Computed values

With TM, we obtain for tetragonal MgHfTiAg (space group P4mm) a density of states within about 0.2 eV of the Fermi level of 0.531 states/eV per atom and a mean Fermi velocity of 3.640 10⁵ m/s.
Calculations on trigonal WPtS3Se (space group P3m1) with r2SCAN+rVV10 yield a density of states within about 0.2 eV of the Fermi level of 0.150 states/eV per atom, a shear modulus (Hill average) of 31.94 GPa, a Young's modulus (Hill average) of 78.43 GPa, an elastic constant C11 of 175.8 GPa, an elastic constant C12 of 41.82 GPa and an elastic constant C13 of 22.47 GPa.
Calculations on tetragonal MgZnSiAl2 (space group I4mm) (uniaxial strain ∥ [110]: +3%, transverse dimensions constant) with HSE yield a density of states within about 0.2 eV of the Fermi level of 0.282 states/eV per atom.
With r²SCAN, we obtain for PdPtGe (space group P63mc) (+2.4% biaxial strain in the (0001) plane) a density of states within about 0.2 eV of the Fermi level of 0.355 states/eV per atom, an energy relative to the unstrained cell of 12.39 meV/atom and a mean in-plane stress, positive in tension of 4.987 GPa.
Calculations on BaBiSeS (space group R3m) with GGA-PBEsol yield a density of states within about 0.2 eV of the Fermi level of 0.463 states/eV per atom and a mean Fermi velocity of 4.448 10⁵ m/s.
Calculations on 1T-TiS2 with LDA yield a density of states within about 0.2 eV of the Fermi level of 0.183 states/eV per atom and a mean Fermi velocity of 2.834 10⁵ m/s.
With GGA-PBEsol, we obtain for tetragonal TiTaNiGa5 (space group P4/mmm) a density of states within about 0.2 eV of the Fermi level of 0.724 states/eV per atom, a spin polarisation near the Fermi level of -2.86 %, a shear modulus (Hill average) of 67.42 GPa, a Young's modulus (Hill average) of 173.7 GPa, an elastic constant C11 of 215.9 GPa and an elastic constant C12 of 131.4 GPa.
Calculations on Ti2CoZn (space group P4/mmm) with r2SCAN+rVV10 yield a density of states within about 0.2 eV of the Fermi level of 0.860 states/eV per atom and a mean Fermi velocity of 2.692 10⁵ m/s.
Calculations on monoclinic InNbS3 (space group P2_1/m) ((100) plane strained biaxially by +0.5%) with rev-vdW-DF2 yield a density of states within about 0.2 eV of the Fermi level of 0.204 states/eV per atom, an energy relative to the unstrained cell of 0.283 meV/atom and a mean in-plane stress, positive in tension of 0.581 GPa.
With WC, we obtain for Ir7Ga (space group Fm-3m) (remark: doubtful) a density of states within about 0.2 eV of the Fermi level of 0.814 states/eV per atom.
Calculations on hexagonal Zr4O2SbS (space group P-6m2) with TM yield a density of states within about 0.2 eV of the Fermi level of 0.524 states/eV per atom.
With r²SCAN, we obtain for tetragonal TaNi6Si (space group P4/mmm) (at the lattice parameters of TaNi6Ga) a density of states within about 0.2 eV of the Fermi level of 0.511 states/eV per atom.
With vdW-DF2, we obtain for rhombohedral Cr2Rh2C (space group R-3m) a density of states within about 0.2 eV of the Fermi level of 1.070 states/eV per atom.
Calculations on orthorhombic FeHf2Si2 (space group Immm) with GGA-PBEsol yield a density of states within about 0.2 eV of the Fermi level of 0.604 states/eV per atom, a shear modulus (Hill average) of 116.8 GPa, a Young's modulus (Hill average) of 289.3 GPa, a Poisson's ratio (Hill average) of 0.238, a longitudinal speed of sound in a polycrystal of 5.747 km/s and a transverse speed of sound in a polycrystal of 3.370 km/s.
Calculations on hexagonal Cd2WMoN4 (space group P-6m2) with AM05 yield a density of states within about 0.2 eV of the Fermi level of 0.130 states/eV per atom.
With v2-sregTM, we obtain for hexagonal TiB2 a density of states within about 0.2 eV of the Fermi level of 0.134 states/eV per atom.
With HSE, we obtain for cubic PuSn (space group Fm-3m) (remark: not the ground state) a density of states within about 0.2 eV of the Fermi level of 1.963 states/eV per atom, a spin polarisation near the Fermi level of 9.40 % and a largest spin moment on one atom of 5.315 μB.
Calculations on Ta3Ru3GeSi2 (space group P-62m) (on the lattice of Hf3Ru3GeSi2) with GGA-PBEsol yield a density of states within about 0.2 eV of the Fermi level of 0.973 states/eV per atom.
With r²SCAN, we obtain for tetragonal NbRu3 (space group I4/mmm) (-2.4% [001] uniaxial strain) a density of states within about 0.2 eV of the Fermi level of 1.042 states/eV per atom, a mean Fermi velocity of 4.539 10⁵ m/s, an energy relative to the unstrained cell of 7.254 meV/atom and a uniaxial stress, positive in tension of -5.933 GPa.
Calculations on tetragonal CeNi2P2 (space group I4/mmm) with r²SCAN (remark: doubtful: the average over energy may be far from the value at the Fermi level itself, and can even change the other way) yield a density of states within about 0.2 eV of the Fermi level of 0.915 states/eV per atom.
Calculations on tetragonal Cr3FeS4 (space group I-42m) (at the lattice parameters of Cu3FeS4) with HSE yield a density of states within about 0.2 eV of the Fermi level of 0.364 states/eV per atom, a spin polarisation near the Fermi level of 99.92 % and a largest spin moment on one atom of 3.369 μB.
Calculations on La5As4Bi (space group I4/mmm) with SCAN+rVV10 yield a density of states within about 0.2 eV of the Fermi level of 0.061 states/eV per atom.
With LDA, we obtain for PdNi2AgIn6 (space group Pm) a density of states within about 0.2 eV of the Fermi level of 0.274 states/eV per atom.
Calculations on monoclinic Ta2Se3 (space group P2_1/m) ((100) plane strained biaxially by +1.5%, remaining dimensions unchanged) with MS-PBEl yield a density of states within about 0.2 eV of the Fermi level of 0.448 states/eV per atom.
Calculations on cubic Nb6InGa (space group Pm-3) (-1.2% [111] uniaxial strain) with optB88-vdW (remark: doubtful: the cells may differ in a second way, such as a distortion that only some of them made, so their differences needn't come from the stated change) yield a density of states within about 0.2 eV of the Fermi level of 1.381 states/eV per atom.
With r²SCAN, we obtain for tetragonal Pd3Bi (space group I4/mmm) a density of states within about 0.2 eV of the Fermi level of 0.419 states/eV per atom, a mean Fermi velocity of 5.574 10⁵ m/s, a shear modulus (Hill average) of 27.79 GPa, a Young's modulus (Hill average) of 78.18 GPa, an elastic constant C11 of 160.1 GPa and an elastic constant C12 of 127.9 GPa.
Calculations on orthorhombic Sc6AlGaO2 (space group Fmmm) with HSE yield a density of states within about 0.2 eV of the Fermi level of 0.414 states/eV per atom.
With WC+SOC, we obtain for cubic MgPtNiIn (space group F-43m) (at 2 GPa) a density of states within about 0.2 eV of the Fermi level of 0.508 states/eV per atom and a mean Fermi velocity of 6.566 10⁵ m/s.
With MN15-L, we obtain for tetragonal Nb3Si2 (space group P4/mbm) ((110) plane strained biaxially by -1%) a density of states within about 0.2 eV of the Fermi level of 0.651 states/eV per atom.
Calculations on cubic Ti3GaC (space group Pm-3m) with LDA yield a density of states within about 0.2 eV of the Fermi level of 0.601 states/eV per atom.
Calculations on Cr4Mo3 (space group C2/m) (on the lattice of Ti4Mo3) with GGA-PBEsol yield a density of states within about 0.2 eV of the Fermi level of 0.912 states/eV per atom.
With r²SCAN, we obtain for monoclinic ScTaMo4 (space group C2/m) a density of states within about 0.2 eV of the Fermi level of 0.714 states/eV per atom.